Calculated properties

PBE predicts that the silver gold telluride AgAuTe [#63] has an E_form of -0.01 eV per atom.

PBE predicts that Hf3BC2 [I4/mmm] has an E_form of -0.80 eV per atom.

PBEsol predicts that the lead bismuth tantalum oxide Pb2BiTaO6 [#123] has an E_form of -1.58 eV per atom.

PBEsol predicts that the tungsten titanium oxide WTiO4 [#65] has an E_form of -2.50 eV per atom.

PET-MAD-S 1.6 (machine-learned potential) predicts that LiSbS2 [#166] has an E_form of -0.76 eV per atom.

PBEsol gives Pd3Co3GeSi2 [#174] an E_form of -0.47 eV per atom.

PBEsol predicts that NbVN2 [P3m1] has an E_form of -0.89 eV per atom.

r²SCAN predicts that RuCo2Ni [P-6m2] (remark: doubtful: it includes the strain energy of another functional's geometry) has an E_form of 0.16 eV per atom.

PBEsol gives Hf5CAs4 [#166] an E_form of -0.92 eV per atom.

PBE predicts that ordered Ta0.5Nb0.5Sb [#44] has an E_form of -0.05 eV per atom.

PBEsol predicts that ordered Re3Si0.5Ge0.5C [#123] has an E_form of 0.49 eV per atom.

PBEsol gives ordered Cs0.5Na0.5NbO3 [#123] an E_form of -2.48 eV per atom.

PBE predicts that the magnesium cadmium oxide Mg3Cd4O7 [#160] has an E_form of -1.65 eV per atom.

LDA gives ordered AlP0.25As0.75 [#156] an E_form of -0.49 eV per atom.

LDA gives GeBiSbSe4 [I-4m2] an E_form of -0.18 eV per atom.

rev-vdW-DF2 predicts that ZnCdPb2O4 [P4mm] has an E_form of -1.13 eV per atom.

SevenNet-l3i5 (machine-learned potential) predicts that MoCo2Al intermetallic [#123] has an E_form of -0.23 eV per atom.

PBEsol predicts that Al2NP [P3m1] has an E_form of -0.71 eV per atom.

PBE gives the rubidium potassium manganese fluoride RbKMnF4 [#107] an E_form of -2.57 eV per atom.

PET-OMat-S+D3(BJ) (machine-learned potential) predicts that ordered HfS0.5Se1.5 [#156] has an E_form of -1.43 eV per atom.

LDA predicts that the tin nitride Sn3N4 [#220] (remark: doubtful: it includes the strain energy of another functional's geometry) has an E_form of 0.06 eV per atom.

RPBE gives PdCoGeSi [#6] (remark: doubtful: it includes the strain energy of another functional's geometry) an E_form of -0.36 eV per atom.

r²SCAN predicts that the vanadium niobium oxide VNbO4 [#65] has an E_form of -2.78 eV per atom.

PBEsol gives Ge3Si [P-6m2] an E_form of 0.03 eV per atom.

PET-OMat-S (machine-learned potential) gives the potassium copper tungsten nitride KCuWN2 [#115] an E_form of 0.13 eV per atom.

PBE predicts that AuAlSSe [#31] (remark: doubtful: it includes the strain energy of another functional's geometry) has an E_form of -0.37 eV per atom.

PBE predicts that HfZrO4 [P21/c] has an E_form of -3.41 eV per atom.

PBE+U predicts that the gadolinium nickel arsenide GdNi6As4 [#187] has an E_form of -0.46 eV per atom.

PBE+U predicts that the thallium nickel oxide TlNiO2 [#194] has an E_form of -0.79 eV per atom.

r²SCAN gives Y3Sc2AlN6 [Cm] an E_form of -1.85 eV per atom.

r²SCAN predicts that lacunar spinel V4GaSe8 [#216] has an E_form of -0.92 eV per atom.

PBEsol predicts that ordered Ga0.25Al0.75N [#6] has an E_form of -1.29 eV per atom.